HSE06 hybrid DFT gives tetragonal calcium protactinium vanadium oxide (CaPaV2O8) in #119 a theoretical minimum direct band gap of 1.54 eV.
r2SCAN+rVV10 predicts that rhombohedral Pb7SeBr12 in #148 has a formation energy per atom of -0.96 eV atom⁻¹.
r2SCAN meta-GGA predicts that Pd3AgSb8 in R-3 has a plasma energy of 3.17 eV, an rms Fermi velocity ⟨v_F²⟩^(1/2) of 5.18 ×10⁵ m/s, a product of electrical resistivity ρ and carrier mean free path λ of 26.7 ×10⁻¹⁶ Ω m², a lowest plasma frequency ωp of 3.14 eV, a largest principal plasma frequency of 3.24 eV and a resistivity–mean free path product along the best axis of 26.4 ×10⁻¹⁶ Ω m².
r2SCAN+U predicts that monoclinic copper manganese oxide (Cu2Mn2O7) in #15 has an electron DOS mass mde of 3.4 m_e, a NC (300 K) of 1.5e+20 per cm³, a separation between the lowest conduction band and the next one of the same spin of 0.05 eV, a mh of 11 m_e, a valence band DOS mass of 14 m_e and a VB effective density of states at 300 K of 1.3e+21 per cm³.